| Crystal | Symmetry | Case | Method | Remark | Result | experimental value |
|---|---|---|---|---|---|---|
| PtNiGeSi | P4mm, no. 99 | - | PBE | - | single-crystal elastic constant C13 105.4 GPa; single-crystal elastic constant C33 291.9 GPa; single-crystal elastic constant C44 61.72 GPa; isotropic Poisson ratio (VRH) 0.348 | - |
| GaAlN2 | P3m1 | (11-20) surface, 4.8 Å film | LDA | doubtful: it includes the strain energy of another functional's geometry | surface formation energy 2.5 J m⁻² | - |
| half-Heusler YNiBi | F-43m | - | MACE-MPA-0+D3(BJ) (machine-learned potential) | - | volume 22 Å³ per atom | - |
| white tin (Sn) | - | (110) surface, 10.5 Å film | WC | doubtful | electronic density of states near the Fermi level (within about 0.2 eV) 0.641 states/eV per atom | - |
| (100) HfZrCN surface | Pmn2$_1$, no. 31 | 6.4 Å film | r²SCAN+D3(BJ) | - | work function φ 3.6 eV | - |
| ordered RuGe$_{0.5}$Si$_{0.5}$ | P2$_1$, no. 4 | - | PET-OMAD-S (machine-learned potential) | - | formation enthalpy -0.5 eV atom⁻¹ | - |
| rutile GeO2 | P42/mnm | under -1.6% of biaxial strain in the (001) plane | PBEsol | - | a-axis lattice constant 4.359 Å; lattice constant c 2.915 Å | unstrained GeO2 (rutile, P42/mnm): a = 4.39, c = 2.86 Å |
| La$_3$Al$_{11}$ | C2/m, no. 12 | neutral missing Al atom (12-fold site), 28-atom cell, La-rich | SevenNet-l3i5 (machine-learned potential) | - | formation enthalpy 0.3 eV | - |